| compound | symmetry | method | volume [Å^3/atom] |
|---|---|---|---|
| cesium tantalum selenide CsTaSe₃ | P6₃mc, no. 186 | r²SCAN+rVV10 | 30 |